Calculated properties

Q: What does r2SCAN meta-GGA give for YPtB$_4$ in I4/mmm, No. 139?
A: The interband ε2 (3 eV) is 10 and the interband ε2 (5 eV) is 8.5.

Task: estimate the r2SCAN meta-GGA result for Ba$_2$AgAl$_3$Sn$_4$ in P$\bar{4}$m2, No. 115.
Answer: interband ε2 (0.5 eV) 35, interband ε2 (0.75 eV) 23, interband ε2 (1 eV) 14, interband ε2 (1.25 eV) 12, interband ε2 (1.5 eV) 20 and interband ε2 (2 eV) 25

Q: What does r2SCAN meta-GGA give for LaPdPt in Imma, No. 74?
A: The interband ε2 (3 eV) is 18 and the interband ε2 (5 eV) is 8.8.

Task: estimate the r2SCAN meta-GGA result for ordered SrCu$_2$Sb$_{1.5}$As$_{0.5}$ in P$\bar{4}$m2, No. 115.
Answer: interband ε2 (3 eV) 16 and interband ε2 (5 eV) 7.8